DFT results

HSE06 hybrid DFT predicts that tetragonal MnCo3Ni12 (P4/mmm) has a mean density of states in a window of roughly ±0.4 eV centred on EF of 0.289 states/eV per atom, a near-EF spin polarization of -31.36 % and a maximum spin magnetic moment on a single atom of 3.876 μ_B.
r2SCAN+D3(BJ) predicts that monoclinic WReS2Te2 (Cm) (6 GPa) has a mean density of states in a window of roughly ±0.4 eV centred on EF of 0.186 states/eV per atom.